Computed values

| crystal | space group | system | functional | remark | surface energy [J m⁻²] | expt. |
|---|---|---|---|---|---|---|
| M-type TaYO₄(010) | - | 11.1 Å film | MACE-MPA-0+D3(BJ) (machine-learned potential) | - | 1.50 | - |
| MoSi2-type CuHf₂(100) | - | 4.7 Å film | r2SCAN | doubtful: it includes the strain energy of another functional's geometry | 2.23 | - |
| SiC | R-3m | (11-20) surface, 4.6 Å film | Tersoff (force field) | - | 2.31 | SiC (hexagonal, P63mc): mean surface energy 3 J/m² |
| PbFCl-type BaFCl(100) | - | 6.6 Å film | PBE | - | 0.42 | - |
| HfTi2N3 | P-3m1 | (10-10) surface, 10.6 Å film | PBEsol | - | 2.89 | - |
| CdAu₂NaGe₂(100) | Imm2, orthorhombic | 6.4 Å film | PBE | - | 0.53 | - |
| ordered CdS₀.₂Te₀.₈(11-20) | R3m, rhombohedral | 6.9 Å film | SCAN | doubtful: it includes the strain energy of another functional's geometry | 0.28 | - |
| rock salt NaCl(110) | - | 4.0 Å film | LDA | doubtful: it includes the strain energy of another functional's geometry | 0.36 | NaCl (Fm-3m): surface energy 0.3 J/m² (in air, splitting) |
| rock salt ThS(110) | - | 4.0 Å film | r2SCAN | - | 1.34 | - |
| AgHf2N3 | R-3m | (11-20) surface, 6.5 Å film | PET-OMAD-S (machine-learned potential) | - | 1.73 | - |
| WGeSi | Cmcm | (010) surface, 16.1 Å film | PET-MAD-S 1.6 (machine-learned potential) | - | 1.64 | - |
| wurtzite InAs(10-10) | P6₃mc, hexagonal | 14.9 Å film | r2SCAN+SOC | doubtful: it includes the strain energy of another functional's geometry | 0.50 | InAs (F-43m): surface energy 0.43 J/m² (single crystal, (110) face, indentation) |